DFT results

CuAl2 (copper dialuminide) [I4/mcm], randomly distributed B interstitials, c = 6.2/100 per lattice site by GGA-PBEsol (remark: the interstitials may not be on their most stable site) -> typical d_NN(B–B) 3.61 Å, typical separation of B from its nearest Cu neighbour 2.25 Å, typical separation of B from its nearest Al neighbour 2.09 Å, typical d_NN(Cu–Cu) 2.44 Å, typical separation of Cu from its nearest Al neighbour 2.50 Å, typical d_NN(Al–Al) 2.72 Å